Simulation summary

A Pb-on-Si substitution (Pb(Si)) in 3C-carborundum in F-43m, #216 (neutral charge state) was studied in PBEsol (remark: from a small supercell, whose images affect the defect strongly), where its distance from Pb to C (the 4 nearest C) equals 2.14 Å and its stretching force constant between Pb and C (the 4 nearest C) equals 11.6 eV/Å².